According to PBEsol, orthorhombic GeO₈Si₂Ti [#71] (+1.6% equibiaxial strain in (001), other strain components zero) (remark: without LO-TO splitting) has a top zone-centre optical mode of 857 cm⁻¹.
At the r²SCAN level, Hf2PbGeO8 [Cmm2] (remark: without LO-TO splitting) shows a top zone-centre optical mode of 780 cm⁻¹.